At the B3LYP-D4/C-PCM level, the intermediate in the aqueous cleavage of the Si-N bond of Si(OH)3-NHSiH3 (a cluster model of silicon nitride) by HF with HCl (3 further explicit waters, etchant at 1 mol/L, its parts already together, associative path; at this point: adduct) shows an internuclear distance of the scissile Si–N bond to the leaving group of 1.959 angstrom, an interatomic distance between Si and F in the new bond of 1.703 angstrom and an entering group–reaction centre–leaving group bond angle of 179 deg.
At the r2SCAN+rVV10 level, the α-PbO₂ form of TiO₂ co-doped on the Ti sublattice with 2 Zn and 4 Ta per 12 formula units (lowest-energy config. found, stress = 0, SG P1̄) (remark: not checked against measurements; the α-PbO2-type cell's phonons weren't tested) shows a shortest unit-cell edge of 4.614 angstrom, an intermediate unit-cell length of 4.983 angstrom, a length of the longest cell axis of 5.591 angstrom, a V per formula unit of 32.13 Å3 and a greatest distance of any atom from its ideal site of 0.16 angstrom.
At the HSE06//r2SCAN+rVV10 level, the reaction OH(surface) + 1/2 Cl2(g) → Cl(surface) + 1/2 O2(g) + 1/2 H2(g) on rearranged OH-terminated amorphous InGaZnO₄ with 0.9 OH/nm² replaced by Cl (1.16 nm² surface cell) (remark: not checked against measurements; one patch of a glass that a learned potential made) shows a mean energy change of the reaction on going from zero to this coverage of 0.69 eV.
According to HSE06, a N–vacancy defect pair (N_O–V_O) in sapphire (Al₂O₃) (charge +2, spin 1/2, about C1 symmetry, nucleus: Al with 4 O at 1.75 to 1.96 Å and 1 N at 1.86 Å, 1.86 Å from the atom with the most spin) has a site spin magnetisation (Voronoi-cell integration) of -0.004 electrons, a PAW-sphere s spin population of the atom of -0.004 electrons, a p-orbital spin population in the atom's PAW sphere of -0.005 electrons and a d contribution to the site's PAW-sphere spin magnetisation of 0.001 electrons.